Q: What does PET-OMat-S (machine-learned potential) give for orthorhombic La3As2S [Immm, #71]?
A: The energy of formation is -1.8 eV/atom.

Q: What does PET-OMat-S (machine-learned potential) give for Mg3RuPd2InGe2 [Amm2]?
A: The bulk modulus is 92 GPa.